Crystal  System  Theory  Remark  Result
AlEt3 adsorbed on bare Mo(110)  intact molecule, surface coverage 0.89 nm^-2  r2SCAN+rVV10  at best metastable, as a reacted form is lower in r2SCAN+rVV10  work function change on adsorption -0.86 eV
Hf(NMe2)4* on bare Al(111)  intact molecule, surface coverage 0.91 nm^-2  r2SCAN+rVV10  -  work function change on adsorption -1.29 eV
Al(CH3CH(CH2)CH3)(acac) adsorbed on Al-terminated θ-CuAl2(001)  acac: acetylacetonate  rev-vdW-DF2  -  work function change on adsorption (one adsorbate per 1.83 nm²) -0.31 eV; highest harmonic wavenumber of the adsorbate 3059 cm-1